mBEEF run on La2AlGaO6 (P21/c) (remark: doubtful: it includes the strain energy of another functional's geometry) finished: energy of mixing from LaGaO3 and LaAlO3 in the Pnma structure = 3.479 meV/atom
AM05 run on ordered LaAl0.75Ga0.25O3 (P-1, triclinic) (remark: doubtful: it includes the strain energy of another functional's geometry) finished: energy of mixing from LaGaO3 and LaAlO3 in the Pnma structure = 4.883 meV/atom